DFT results

Within vdW-DF2, BaSr3Au4Si4 (space group C2/m, #12) is found to have a calculated bandgap energy of 0.00 eV.
ordered ScTe0.5S0.5 (space group R-3m, #166) (using the Y2TeS cell parameters) was studied in PBEsol+U, where its calculated bandgap energy equals 0.00 eV.
GeO (space group Cmce, #64) was studied in r2SCAN+rVV10, where its calculated bandgap energy equals 2.07 eV.
Within r2SCAN-L, Hf5TaGeC3 (space group P3m1, #156) is found to have a calculated bandgap energy of 0.00 eV.
CoNiIn12 (space group I4/mmm, #139) (+1.5% equibiaxial strain in (110), other strain components zero) was studied in PBEsol, where its calculated bandgap energy equals 0.00 eV.
Within RS-DDH, YInOS2 (space group P4/nmm, #129) is found to have a calculated bandgap energy of 2.31 eV.
BaPdCl6 (space group R-3m, #166) was studied in HLE17, where its calculated bandgap energy equals 0.74 eV.
Sr3Al3Si2SbO14 (space group P321, #150) (-1.5% biaxial strain parallel to (0001)) was studied in RS-DDH, where its calculated bandgap energy equals 7.51 eV.